Simulation summary

crystal & system & method & remark & result \\
\hline
zinc-blende Si0.5Ge0.5 & (H_i + V_Si) complex, alloy with long-range order, defect charge 0, defect symmetry Cs & r2SCAN meta-GGA & - & H–Ge bond length at the defect (64-site supercell, single k-point) 1.540 angstrom; total magnetic moment (spin contribution) 1 μ_B \\
diamond-cubic Ge & (H_i + Sb_Ge) complex, C3v-symmetric defect of charge 0, computed at the measured unit-cell dimensions & HSE06 hybrid DFT & the cell may be too small & H–Ge bond length at the defect (64-site supercell, single k-point) 1.603 angstrom \\